First-principles data

Q: What does r2SCAN meta-GGA give for a Zn atom (bonded to 4 O at 1.92 to 1.95 Å) in a-InGaZnO4 cooled at a rate of 3 × 10¹² K/s (defect-free, quenched sample 5) (remark: such values missed their lab check; a learned potential made the glass)?
A: The zinc-67 quadrupolar coupling C_Q is 12.3 MHz and the EFG asymmetry parameter η is 0.54.

Q: What does r2SCAN meta-GGA give for a Zn atom (bonded to 4 O; 2.81 Å from the defect) at an O vacancy holding two H (charge +2; as one H on metal and a hydroxyl; the missing O was bonded to 2 In and 2 Zn; nearest metals Zn at 1.8 Å, Zn at 2.3 Å, In at 2.5 Å, In at 2.6 Å and Zn at 2.8 Å) in amorphous ternary oxide containing indium and zinc in a mole ratio of 1 to 3 (remark: such values missed their lab check; a learned potential made the glass)?
A: The zinc-67 quadrupolar coupling C_Q is 19.4 MHz and the EFG asymmetry parameter η is 0.31.

Task: estimate the r2SCAN with semicore states result for a Zn atom (bonded to 4 O at 1.95 to 2.06 Å) (the higher in coupling of 2 such) in amorphous ternary oxide containing gallium and zinc in a mole ratio of 1 to 5 (defect-free, quenched sample 2) (remark: such values missed their lab check; a learned potential made the glass).
Answer: zinc-67 quadrupolar coupling C_Q 22.9 MHz

Q: What does LAK on r2SCAN geometries give for a Zn atom (bonded to 4 O; 2.59 Å from the defect) at interstitial H (charge -1; as a hydroxyl; nearest metals Ga at 2.3 Å, Zn at 2.4 Å, Zn at 2.5 Å, Zn at 2.6 Å and Zn at 2.6 Å) in a-In–Ga–Zn–O with cation ratio In:Ga:Zn = 1:3:6 (remark: such values missed their lab check; a learned potential made the glass; metals trap two of the electrons, and in HSE06 such forms are almost never as stable as charge +1; includes a lasting rearrangement of the glass)?
A: The zinc-67 quadrupolar coupling C_Q is 21.4 MHz.

Q: What does HSE06 on r2SCAN geometries give for a Zn atom (bonded to 4 O; 3.20 Å from the defect) at an O vacancy holding one H (charge +1; as H on metal; the missing O was bonded to 2 In and 1 Zn; nearest metals In at 2.1 Å, In at 2.1 Å, Zn at 2.2 Å, In at 3.2 Å and Zn at 3.2 Å) in a-In–Ga–Zn–O with cation ratio In:Ga:Zn = 5:1:3 (remark: such values missed their lab check; a learned potential made the glass)?
A: The zinc-67 quadrupolar coupling C_Q is -17.2 MHz.

Task: estimate the HSE06 on r2SCAN geometries result for a Zn atom (bonded to 4 O; 3.48 Å from the defect) at an O vacancy (charge 0; the missing O was bonded to 3 Ga; nearest metals Ga at 1.5 Å, Ga at 1.7 Å, Ga at 2.7 Å, Zn at 3.1 Å and Zn at 3.2 Å) in amorphous ternary oxide containing gallium and zinc in a mole ratio of 1 to 1 (remark: such values missed their lab check; a learned potential made the glass; the sign means little, as η is near 1).
Answer: zinc-67 quadrupolar coupling C_Q 14.7 MHz

Q: What does HSE06 on r2SCAN geometries give for a Zn atom (bonded to 5 O; to 4 O without the defect; 3.69 Å from the defect) at an O vacancy holding one H (charge -1; as H on metal; the missing O was bonded to 1 In, 1 Ga and 1 Zn; nearest metals Zn at 1.8 Å, In at 2.3 Å, Ga at 2.8 Å, Zn at 3.2 Å and Ga at 3.5 Å) in a-In–Ga–Zn–O with cation ratio In:Ga:Zn = 1:3:2 (remark: such values missed their lab check; a learned potential made the glass; metals trap two of the electrons, and in HSE06 such forms are almost never as stable as charge +1; includes a lasting rearrangement of the glass)?
A: The zinc-67 quadrupolar coupling C_Q is 15.0 MHz.

Task: estimate the LAK on r2SCAN geometries result for a Zn atom (bonded to 4 O; 3.53 Å from the defect) at interstitial H (charge +1; as a hydroxyl; nearest metals In at 2.3 Å, Zn at 2.5 Å, In at 2.6 Å, Zn at 3.0 Å and In at 3.1 Å) in a-In–Ga–Zn–O with cation ratio In:Ga:Zn = 2:1:3 (remark: such values missed their lab check; a learned potential made the glass; the sign means little, as η is near 1).
Answer: zinc-67 quadrupolar coupling C_Q 9.4 MHz

Q: What does LAK on r2SCAN geometries give for a Zn atom (bonded to 4 O and 1 H; to 4 O without the defect; 1.73 Å from the defect) at interstitial H (charge -1; as H on metal; nearest metals Zn at 1.6 Å, Zn at 1.7 Å, Zn at 2.9 Å, Ga at 3.2 Å and In at 3.5 Å) in amorphous In-Ga-Zn oxide (In:Ga:Zn = 1:1:4) (remark: such values missed their lab check; a learned potential made the glass; usually not the lowest form at this charge; includes a lasting rearrangement of the glass)?
A: The zinc-67 quadrupolar coupling C_Q is 11.3 MHz.

Task: estimate the r2SCAN meta-GGA result for a Zn atom (with a share of the trapped electrons; neighbours O at 1.95 and 2.00 Å; nearest metal Zn at 2.42 Å; 1.94 Å from the defect) at an O vacancy holding one H (charge -1; as H on metal; the missing O was bonded to 4 Zn; nearest metals Zn at 1.8 Å, Zn at 1.9 Å, Zn at 2.2 Å, Zn at 2.8 Å and Zn at 3.4 Å) in amorphous ternary oxide containing indium and zinc in a mole ratio of 1 to 5 (remark: such values missed their lab check; a learned potential made the glass; it may ionize in a larger cell; metals trap two of the electrons, and in HSE06 such forms are almost never as stable as charge +1).
Answer: zinc-67 quadrupolar coupling C_Q 38.8 MHz and EFG asymmetry parameter η 0.38

Q: What does HSE06 on r2SCAN geometries give for a Zn atom (neighbours O at 1.88, 1.99, 2.05 and 2.10 Å; nearest metal Ga at 2.92 Å; 3.76 Å from the defect) at interstitial H (charge +1; as a hydroxyl; nearest metals Ga at 2.4 Å, Ga at 2.4 Å, Ga at 2.7 Å, Ga at 2.8 Å and Ga at 3.2 Å) in amorphous In-Ga-Zn oxide (In:Ga:Zn = 1:2:1) (remark: such values missed their lab check; a learned potential made the glass; includes a lasting rearrangement of the glass)?
A: The zinc-67 quadrupolar coupling C_Q is -23.5 MHz and the EFG asymmetry parameter η is 0.78.

Task: estimate the r2SCAN meta-GGA result for a Zn atom (bonded to 5 O at 2.00 to 2.17 Å) in a-In–Ga–Zn–O with cation ratio In:Ga:Zn = 1:1:2 (defect-free, quenched sample 2) (remark: such values missed their lab check; a learned potential made the glass).
Answer: zinc-67 quadrupolar coupling C_Q 21.6 MHz and EFG asymmetry parameter η 0.44

Task: estimate the HSE06 on r2SCAN geometries result for a Zn atom (bonded to 6 O; to 5 O without the defect; 3.70 Å from the defect) at interstitial H (charge -1; as H on metal; nearest metals Zn at 1.6 Å, Zn at 1.8 Å, Zn at 2.8 Å, Zn at 3.2 Å and Ga at 3.3 Å) in amorphous ternary oxide containing gallium and zinc in a mole ratio of 1 to 2 (remark: such values missed their lab check; a learned potential made the glass; usually not the lowest form at this charge; includes a lasting rearrangement of the glass; the sign means little, as η is near 1).
Answer: zinc-67 quadrupolar coupling C_Q 13.2 MHz

Q: What does LAK on r2SCAN geometries give for a Zn atom (bonded to 5 O; to 4 O without the defect; 2.54 Å from the defect) at interstitial H (charge +1; as a hydroxyl; nearest metals In at 2.5 Å, Zn at 2.5 Å, Zn at 2.5 Å, Ga at 2.7 Å and Ga at 3.0 Å) in a-In–Ga–Zn–O with cation ratio In:Ga:Zn = 3:1:2 (remark: such values missed their lab check; a learned potential made the glass)?
A: The zinc-67 quadrupolar coupling C_Q is -10.8 MHz.

Task: estimate the r2SCAN with semicore states result for a Zn atom (bonded to 4 O at 1.88 to 2.02 Å) in amorphous ternary oxide containing indium and zinc in a mole ratio of 2 to 1 (defect-free, quenched sample 2) (remark: such values missed their lab check; a learned potential made the glass).
Answer: zinc-67 quadrupolar coupling C_Q 18.7 MHz

Task: estimate the r2SCAN meta-GGA result for a Zn atom (bonded to 4 O; 2.24 Å from the defect) at an O vacancy holding one H (charge +1; as H on metal; the missing O was bonded to 1 In, 2 Ga and 1 Zn; nearest metals Ga at 2.0 Å, Ga at 2.2 Å, Zn at 2.2 Å, In at 2.6 Å and Ga at 2.9 Å) in a-In–Ga–Zn–O with cation ratio In:Ga:Zn = 2:3:1 (remark: such values missed their lab check; a learned potential made the glass; includes a lasting rearrangement of the glass).
Answer: zinc-67 quadrupolar coupling C_Q -28.7 MHz and EFG asymmetry parameter η 0.34